{"formula": "baddeleyite-type HfO2", "case": "interstitial Hf (Hf_i), total magnetization (μB): 1 for q = +3, 0 for q = +2", "xc": "HISS", "remark": "such barriers missed their lab check, and real ones can be far lower", "classical electron-capture energy barrier from the crossing of the configuration-coordinate curves, initial charge +3 [eV]": 0.58, "activation barrier for capture of an electron at charge +3, Marcus model [eV]": 0.30}